Within r2SCAN shifted to the HSE06 gap, F2 H1 K1 (#166) is found to have an ordinary refractive index at 589 nm of 1.29 and a refractive index n_c at 589 nm of 1.33. In the lab, F2 H1 K1 (I4/mcm) shows a refractive index of 1.354 (single crystal, at 589 nm, in the basal plane) and a refractive index of 1.342 (single crystal, at 589 nm, along c).
Ca3 O12 V5 (#15) was studied in r2SCAN+U shifted to the HSE06 gap, where its principal refractive index at 589 nm (axis inclined 22° to c) equals 2.54, its refractive index along the b axis at 589 nm equals 2.64 and its RI at 589 nm (vibration direction 57° from a) equals 2.80.
Cs1 K1 Np1 O4 (#107) was studied in r2SCAN shifted to the HSE06 gap, where its ordinary refractive index at 589 nm equals 1.94 and its refractive index n_c at 589 nm equals 1.93.
C₇H₁₇NO₇S (#2) was studied in r2SCAN+rVV10 shifted to the HSE06 gap, where its RI at 589 nm (vibration direction 30° from a) equals 1.59, its refractive index at 589 nm for light polarized at 24° to b equals 1.60 and its principal refractive index at 589 nm (axis inclined 8° to c) equals 1.61.
Within r2SCAN shifted to the HSE06 gap, Ag6 Cl1 F5 (#12) is found to have a principal refractive index at 589 nm (axis inclined 46° to c) of 2.09, a RI at 589 nm (vibration direction 23° from a) of 2.10 and a refractive index along the b axis at 589 nm of 2.12.
Within r2SCAN+rVV10 shifted to the HSE06 gap, C₁₀H₈CdClN₃S (#2) is found to have a RI at 589 nm (vibration direction 29° from a) of 1.72, a principal refractive index at 589 nm (axis inclined 19° to c) of 1.98 and a refractive index at 589 nm for light polarized at 45° to b of 2.15.
Within r2SCAN+rVV10 shifted to the HSE06 gap, Cs2 Pa1 Pr2 Se6 (#12) is found to have a RI (λ = 589 nm, ⊥ ab plane) of 2.15, an a-axis refractive index at 589 nm of 2.52 and a refractive index along the b axis at 589 nm of 2.52.
Within r2SCAN shifted to the HSE06 gap, ZnWO3F2 (Cmcm) is found to have an a-axis refractive index at 589 nm of 1.98, a refractive index along the b axis at 589 nm of 1.88 and a refractive index n_c at 589 nm of 1.97.
Within r2SCAN shifted to the HSE06 gap, Ag1 H6 Ir1 Rb2 (#164) is found to have an ordinary refractive index at 589 nm of 1.84 and a refractive index n_c at 589 nm of 2.07.
Al2 Ba1 S6 Sn1 (#15) was studied in r2SCAN+rVV10 shifted to the HSE06 gap, where its RI at 589 nm (vibration direction 45° from a) equals 2.61, its refractive index along the b axis at 589 nm equals 2.62 and its principal refractive index at 589 nm (axis inclined 28° to c) equals 2.81.
Within r2SCAN shifted to the HSE06 gap, Fe1 Nb2 Ru1 Sb2 (#6) is found to have a RI at 589 nm (vibration direction 46° from a) of 6.23, a principal refractive index at 589 nm (axis inclined 36° to c) of 6.29 and a refractive index along the b axis at 589 nm of 6.31.
Within r2SCAN+rVV10 shifted to the HSE06 gap, Ag2 Cs1 K3 Sb2 (#6) is found to have a RI at 589 nm (vibration direction 35° from a) of 2.85, a principal refractive index at 589 nm (axis inclined 49° to c) of 3.66 and a refractive index along the b axis at 589 nm of 3.88.